DFT results

| crystal | case | functional | remark | ΔE(Ba, middle → segregated site), negative if favorable [eV per Ba] |
|---|---|---|---|---|
| t-Hf0.5Zr0.5O2 (101) slab in vacuum (P42/nmc, 6 cation layers) | Miller indices w.r.t. a = 3.6, b = 3.6, c = 5.2 Å, alternating Hf/Zr planes, clean, 1 V_O and 1 Ba_Hf per 45 Å², dopants in the outermost cation plane | PBEsol on r2SCAN+rVV10 geometries | the same calculation in r2SCAN+rVV10 missed its lab check; the doped film is only metastable; includes the doped film's leaving its phase with the dopants in the middle | -1.998 |